Cd3In2GeO8 in Cm; SevenNet-0 (machine-learned potential) (remark: without LO-TO splitting); ω_max(Γ): 685 cm⁻¹
MgSnSiO5 in Amm2, +0.8% uniaxial strain along [001]; r2SCAN; effective mass of electrons: 0.38 m_e
trigonal RbFeSnO₄ in P31c, no. 159; PBE+U; unit-cell parameter a: 5.736 Å; lattice parameter c: 9.892 Å
cubic RbF in F4̄3m, no. 216; PBE; mass per unit volume: 2.793 g/cc; average nearest-neighbor distance ⟨dNN⟩: 2.722 Å; unit-cell parameter a: 6.286 Å; shortest interatomic distance involving Rb: 2.722 Å; vs measured: RbF (rock-salt, Fm-3m): density 3.74 g/cm³
LiPF6 in R-3; GW (G0W0@PBEsol); calculated Eg^dir: 12.72 eV
Li8HfO6 in R-3, on the lattice of Li8CeO6; mBJ; harmonic average of the effective mass of holes over crystal directions: 2.872 m_e
W2GeSi3 in Amm2, -0.75% biaxial strain in the (001) plane; LDA (remark: doubtful); density of electronic states g(E) within roughly 0.2 eV on either side of the Fermi level: 0.126 states/eV per atom
Ti2CrCN2 in P-3m1, -2.25% biaxial strain in the (11-20) plane; r²SCAN+rVV10; calculated Eg: 0.00 eV
hexagonal SnSiC₂ in P6₃mc, no. 186; GW (G0W0@PBE); calculated Eg: 1.70 eV
In2AlPSb2 in I-4m2; LDA; calculated Eg: 0.25 eV
trigonal HfSnS₂Se₂ in P3m1, no. 156, +3% biaxial strain in the (0001) plane, other dimensions held; GW (G0W0@PBE); calculated Eg: 1.30 eV
hexagonal Fe₃TlTe₃ in P6₃/m, no. 176, +2.4% uniaxial strain along [0001]; PBEsol; magnetization M: 0.90 μB/atom